formula & symmetry & theory & shear modulus [GPa] & Young's modulus [GPa] & measured \\
\hline
tetragonal Fe$_{2}$Co$_{3}$ & I4/mmm & DFT (r2SCAN) & 122 & 304 & - \\
orthorhombic CsCuO$_{2}$ & Cmcm & DFT (r2SCAN) & 13 & 35 & - \\
hexagonal Nb$_{4}$Fe$_{3}$ & P6/mmm & DFT (r2SCAN) & 82 & 210 & - \\
Ta2BeSi & P21/m & DFT (r2SCAN) & 150.5 & 366 & - \\
BaSiO3 & Pnma & r2SCAN+rVV10 & 28 & 72 & - \\
rhombohedral V$_{5}$Cr$_{4}$Ru & R$\bar{3}$m & DFT (r2SCAN) & 78 & 199 & - \\
tetragonal Rb$_{3}$Au$_{2}$Br & I4/mmm & DFT (r2SCAN) & 6 & 15 & - \\
L12 MnPd$_{3}$ & Pm$\bar{3}$m & DFT (r2SCAN) & 56 & 150 & - \\
tetragonal CsLiZnTe$_{2}$ & I$\bar{4}$m2 & r2SCAN+rVV10 & 16 & 40 & - \\
cubic AuIn$_{2}$ & Fm$\bar{3}$m & DFT (r2SCAN) & 23 & 61 & - \\
sarcopside Fe$_{3}$(PO$_{4}$)$_{2}$ & - & r2SCAN+U & 43 & 113 & - \\
monoclinic InSbS$_{4}$ & P2/m & DFT (r2SCAN) & 16 & 39 & - \\
hexagonal GaP & - & DFT (r2SCAN) & 57 & 141 & GaP (F-43m): shear modulus = 56.5 GPa, Young's modulus = 140 GPa \\
orthorhombic SiS$_{2}$ & - & r2SCAN+rVV10 & 8 & 21 & - \\
CaCu3Ge4O12 & Im-3 & r2SCAN+U & 140 & 351 & - \\
orthorhombic HoFeO$_{3}$ & - & r2SCAN+U & 93 & 240 & - \\